## zirconium digermanide (#191)
DFT-r2SCAN results
mass density: 6.891 g/cm³
mean nearest-neighbour distance: 2.682 Å
lattice parameter a: 4.324 Å
unit-cell edge length c: 3.520 Å
minimum pair distance r_min around Zr sites: 3.054 Å

## Nb5W4 (#164)
DFT-r2SCAN results
mass density: 13.06 g/cm³
mean nearest-neighbour distance: 2.750 Å
lattice parameter a: 4.589 Å
unit-cell edge length c: 8.365 Å
average Nb-site bond length (8 nearest neighbors): 2.811 Å

## Cd3Mg2Cu2As4 (P-3m1)
DFT-r2SCAN results
mass density: 6.135 g/cm³
mean nearest-neighbour distance: 2.626 Å
lattice parameter a: 4.186 Å
unit-cell edge length c: 14.49 Å
average distance from the Cd site to its first coordination shell: 3.037 Å

## TiOsFeAl (#216), +1.2% biaxial strain in the (001) plane
DFT-PBEsol results
mass density: 10.05 g/cm³
mean nearest-neighbour distance: 2.583 Å
shortest bond length from Os to its first coordination sphere: 2.583 Å
distance from osmium to the furthest atom in its first coordination sphere: 2.583 Å
lattice strain Δd/d0 of the (001) planes: -1.110 %

## Sr2PbO4 (I4/mmm)
DFT-r2SCAN results
mass density: 6.494 g/cm³
mean nearest-neighbour distance: 2.197 Å
lattice parameter a: 4.246 Å
unit-cell edge length c: 12.66 Å
average Pb-site bond length (6 nearest neighbors): 2.130 Å

## TaPt2Al5 (#139)
DFT-r2SCAN results
mass density: 9.580 g/cm³
mean nearest-neighbour distance: 2.597 Å
lattice parameter a: 3.935 Å
unit-cell edge length c: 15.81 Å
average Pt-site bond length (12 nearest neighbors): 2.754 Å

## Zr2SnSiO8 (#44)
DFT-r2SCAN results
mass density: 5.558 g/cm³
mean nearest-neighbour distance: 1.913 Å
lattice parameter a: 6.562 Å
lattice constant b: 6.676 Å
unit-cell edge length c: 6.236 Å
average Zr-site bond length (6 nearest neighbors): 2.094 Å

## In4AlP2Sb3 (C2)
DFT-PBEsol results
mass density: 6.515 g/cm³
mean nearest-neighbour distance: 2.780 Å
lattice parameter a: 3.098 Å
lattice constant b: 39.07 Å
unit-cell edge length c: 4.143 Å
β (conventional cell): 111.8 degrees

## BaSrTl4Te4 (P2/m)
r2SCAN+rVV10 results
mass density: 6.954 g/cm³
mean nearest-neighbour distance: 3.259 Å
lattice parameter a: 8.298 Å
lattice constant b: 4.788 Å
unit-cell edge length c: 9.735 Å
β (conventional cell): 106.5 degrees

## Ga2SbP (#26)
DFT-HSE06 results
mass density: 4.984 g/cm³
mean nearest-neighbour distance: 2.444 Å
lattice parameter a: 4.085 Å
lattice constant b: 7.082 Å
unit-cell edge length c: 6.730 Å
average Sb-site bond length (4 nearest neighbors): 2.626 Å

## tungsten diselenide (#31), at 8 GPa
r2SCAN+rVV10 results
mass density: 9.989 g/cm³
mean nearest-neighbour distance: 2.518 Å
minimum pair distance r_min around W sites: 2.488 Å
experimental value: WSe2 (hexagonal, P63/mmc) at ambient pressure: density 9 g/cm³

## Ga4BN4Sb (#160)
DFT-r2SCAN results
mass density: 5.793 g/cm³
mean nearest-neighbour distance: 1.939 Å
lattice parameter a: 3.059 Å
unit-cell edge length c: 49.60 Å
average N-site bond length (4 nearest neighbors): 1.902 Å

## CdHg2Te3 (#22)
DFT-r2SCAN results
mass density: 8.831 g/cm³
mean nearest-neighbour distance: 2.987 Å

## ScGa2BN4 (#160)
DFT-HSE06 results
mass density: 4.856 g/cm³
mean nearest-neighbour distance: 1.819 Å
lattice parameter a: 3.115 Å
unit-cell edge length c: 30.68 Å
average Ga-site bond length (4 nearest neighbors): 1.924 Å

## TiCoPtAl (F-43m), -1.2% uniaxial strain along [001]
DFT-PBEsol results
mass density: 10.04 g/cm³
mean nearest-neighbour distance: 2.605 Å
shortest bond length from Ti to its first coordination sphere: 2.605 Å
distance from titanium to the furthest atom in its first coordination sphere: 2.605 Å
avg. transverse strain εT: 0.572 %

## Bi3RuSc2O9 (#164)
DFT-r2SCAN results
mass density: 8.083 g/cm³
mean nearest-neighbour distance: 2.113 Å
lattice parameter a: 5.702 Å
unit-cell edge length c: 7.018 Å
average Sc-site bond length (6 nearest neighbors): 2.073 Å